non-crystalline In–Ga–Zn oxide with [In]:[Ga]:[Zn] = 1:3:2, In atom (neighbours O at 2.05, 2.09, 2.10, 2.15 and 2.32 Å; nearest metal In at 3.20 Å; 4.94 Å from the defect) at an O vacancy (charge +1; the missing O was bonded to 2 Ga and 1 Zn; nearest metals Ga at 1.8 Å, Ga at 1.8 Å, Zn at 2.1 Å, Ga at 2.9 Å and Zn at 3.5 Å) by HSE06 on r2SCAN geometries (remark: a learned potential made the glass; this form is never the stable one in HSE06) => integrated s spin density within the atom's PAW sphere 0.001 electrons, atomic p spin population (PAW sphere) 0.001 electrons, d-orbital spin population in the atom's PAW sphere 0.000 electrons
thermal ALD of NbSi2 on Si-terminated NbSi2(10-12) from NbI5, then SiH2I2, doses: 10 Pa for 2 s then 100 Pa for 10 s, with 5 s purges by a mean-field microkinetic model on optB88-vdW//rev-vdW-DF2 (worse than guessing on published processes) (remark: this model missed its lab check; saturation is unsure, as dense layers rebuild the surface; etching; that may be false, as this functional puts deposition too far uphill; the amount may depend on the film's assumed reach; the outcome rests on a by-product's vapour pressure, which is very unsure) => net GPC (Nb, 200 °C) -5.0 atoms/nm², net GPC (Si, 200 °C) -10 atoms/nm²
zinc-blende GeSi [F-43m], Ni_i defect by HSE06 => r_min(Ni–Si), charge state q = +1 2.31 Å, r_min(Ni–Si), charge state q = 0 2.29 Å
nickel monoaluminide (NiAl) [Pm-3m], B_i migration, highest saddle point along the three-dimensional migration path, B adjacent to 4 Ni and 2 Al by r²SCAN => lower vibrational energy ħω of B perpendicular to the migration path (host atoms fixed) 72 meV, energy ħω of the higher of the two B modes transverse to the diffusion path (frozen lattice) 109 meV
HfO2(-111) (monoclinic, hydroxylated, 2.3 terminal OH nm⁻² + 2.3 bridging OH nm⁻²), C atom (in C5H9O2; bonded to 3 H and C; one of 3 alike) of reacted tBuCOOH (split into C5H9O2 (on Hf) and H (on O)), θ = 0.76 nm⁻² by r2SCAN ΔSCF on r2SCAN+rVV10 geometries (remark: its lab check passed, but had no case like this; other products may be lower) => C 1s binding energy (referenced to the vacuum level of the adsorbate-free surface, calibrated to one measured line) 290.02 eV
a (111) superlattice of perovskite SrTiO3 and SrHfO3, 2 and 2 cation planes in turn, stress-free, space group Pc, pseudocubic axes a ≤ b ≤ c by PBEsol (remark: not checked against measurements; omits the quantum motion that keeps real SrTiO3 non-polar) => mean polar off-centring of titanium along the a axis 0.010 Å, polar displacement parallel to b averaged over titanium sites 0.004 Å, avg. Ti polar shift ∥ c 0.004 Å, polarization P from ionic displacements and formal charges 0.3 μC/cm2
interstitial O in amorphous In-Ga-Zn oxide (In:Ga:Zn = 1:1:2), at a site where it rests at charge 0 as a peroxide ion, with O bonded to Ga at 1.94 Å, Zn at 1.98 Å, Zn at 2.24 Å, and O bonded to Zn at 2.09 Å, Zn at 2.22 Å by HSE06 (remark: a learned potential made the glass; not checked against measurements, and a related check on crystals missed; a single hole may be bound too weakly; one site in one model) => (0/-) acceptor level below the conduction band 0.69 eV, (-/2-) double acceptor level below the conduction band 1.52 eV, (0/-) acceptor level above the valence band 1.77 eV, (-/2-) double acceptor level above the valence band 0.94 eV
bare W(110) surface, ordered monolayer of the thiol C11H24OS (R-SH → RS* + ½ H2, R = 11-hydroxyundecyl), 1-molecule cell, 3.54 molecules/nm² by BEEF-vdW on rev-vdW-DF2 geometries (remark: this kind of calculation missed its lab check; such changes were mostly too negative) => change in work function after coating (Δφ) -2.50 eV
aqueous Si(GeH3)(SiH3)2-H, before any attack on the bond shown by the dash by B3LYP-D4/C-PCM => Si(central)–H(leaving) bond length 1.491 Å
zinc-blende InP [F-43m], O on P's site, charge 0, spin 1/2, about Td symmetry, nucleus: In with 4 P at 2.56 to 2.58 Å, 6.38 Å from the atom with the most spin, mean of 12 alike by r2SCAN on HSE06 geometries (remark: the isotropic part lacks core polarization; in a test radical the isotropic part was over 25% off the all-electron value) => ¹¹⁵In isotropic hyperfine constant 84.4 MHz, anisotropic ¹¹⁵In hyperfine interaction constant b (A∥ = a + 2b) 2.94 MHz
amorphous In-Ga-Zn oxide (In:Ga:Zn = 2:1:1), O atom (bonded to 1 In and 3 Zn at 1.92 to 2.13 Å), defect-free, quenched sample 7 by LAK on r2SCAN geometries (remark: such values missed their lab check; a learned potential made the glass) => ¹⁷O quadrupolar coupling constant C_Q -2.43 MHz
hydrolysis of the Si–C bond of SiF3-CH3 (a low-k organosilicate cluster model) in aqueous solution, 1 further explicit water, in pure water, associative path by ωB97M-V/SMD//B3LYP-D4 (remark: this method missed its lab check; a lower path may exist) => gas-phase electronic energy component of the Gibbs free energy of activation at 25 °C 160.5 kJ mol⁻¹, continuum solvation contribution to the Gibbs energy of activation at 25 °C -25.6 kJ mol⁻¹, zero-point energy contribution to the Gibbs free energy of activation at 25 °C 2.7 kJ mol⁻¹, thermal enthalpy term ΔH‡_therm of the Gibbs energy of activation at 25 °C -5.9 kJ mol⁻¹, entropic contribution (−TΔS‡) to the Gibbs free energy of activation at 25 °C 49.3 kJ mol⁻¹
aqueous [YF3(OH)(H2O)2]⁻, distorted octahedral, singlet by B3LYP-D4/C-PCM with no outer waters => highest harmonic frequency 3848 1/cm
gaseous TaFCl2, name: dichlorofluorotantalum by ωB97M-V//ωB97X-D3(BJ) (remark: not checked against measurements; a ground state's spin is unsure; spin-contaminated) => IE_v 7.99 eV, adiabatic ionization potential 7.87 eV, EA_vert 0.95 eV, electron affinity (adiabatic) 1.13 eV
thermal ALD of Mo on Mo(110) from Mo(PF3)6, then O2, then NH3, doses: 10 Pa for 2 s then 100 Pa for 10 s then 100 Pa for 10 s, with 5 s purges by a mean-field microkinetic model on r2SCAN+rVV10//rev-vdW-DF2 (worse than guessing on published processes) (remark: this model missed its lab check; saturation is unsure, as dense layers rebuild the surface; no growth of Mo, with solid MoO2 favoured; that may be false, as this functional puts deposition too far uphill) => net GPC (Mo, 100 °C) 0.00 atoms/nm², net GPC (Mo, 200 °C) 0.00 atoms/nm², net GPC (Mo, 300 °C) 0.00 atoms/nm², net GPC (Mo, 400 °C) 0.00 atoms/nm²
the gas-phase dissociative ionization e⁻ + MoCl3(OtBu) → MoCl2(OtBu) + Cl⁺ + 2 e⁻ by ωB97M-V//ωB97X-D3(BJ) (remark: not checked against measurements) => reaction threshold energy from thermochemistry at 0 K 16.33 eV